r2SCAN+rVV10 run on tetragonal CSn2Te2 (I4/mmm, tetragonal) finished: density of states within about 0.2 eV of the Fermi energy = 0.351 states/eV per atom
LDA run on orthorhombic ordered PdGe0.5Si0.5 (Pmn21, orthorhombic), +2% biaxial strain in the (100) plane finished: density of states within about 0.2 eV of the Fermi energy = 0.264 states/eV per atom
r2SCAN run on tetragonal Ag-Cu-Ni-Sn compound Ag3CuNi2Sn2 (P-4m2, tetragonal), +0.8% biaxial strain in the (001) plane finished: density of states within about 0.2 eV of the Fermi energy = 0.401 states/eV per atom
r2SCAN+rVV10 run on rhombohedral BrNPb2 (R-3m, rhombohedral), on the lattice of Pb2NI finished: density of states within about 0.2 eV of the Fermi energy = 0.092 states/eV per atom
r2SCAN+rVV10 run on tetragonal indium sodium oxide InNaO (P4/mmm, tetragonal) finished: density of states within about 0.2 eV of the Fermi energy = 0.190 states/eV per atom, Fermi-surface average of v_F = 6.770 10⁵ m/s
LDA run on tetragonal cadmium scandium gallium carbide CdScGaC2 (P-4m2, tetragonal) (remark: doubtful) finished: density of states within about 0.2 eV of the Fermi energy = 0.045 states/eV per atom
LDA run on hexagonal Ir-Cu-Al compound IrCuAl6 (P-6m2, hexagonal), at 2.5 GPa finished: density of states within about 0.2 eV of the Fermi energy = 0.318 states/eV per atom
LDA run on monoclinic lanthanum niobium sulfide LaNbS4 (Cm, monoclinic), at 0.5 GPa (remark: doubtful) finished: density of states within about 0.2 eV of the Fermi energy = 0.367 states/eV per atom